With PET-OMAD-S+D3(BJ) (machine-learned potential), we obtain for In3GaTe2S2 (Pm, No. 6) a cell volume per atom of 27 Å^3/atom.
Calculations on Zn substituting for Al in AlN (Fm-3m) (1 in 16) with BEEF-vdW (remark: doubtful: it includes the strain energy of another functional's geometry) yield a ΔE_sub of 4.6 eV.
Calculations on the BaAg2GeS4(001) surface (I222, No. 23) (11.9-Å-thick slab) with mTASK yield an electron affinity (EA) of 2.5 eV.
With PBEsol, we obtain for Pb4STeSe2 (P4/mmm) a cell volume per atom of 29 Å^3/atom.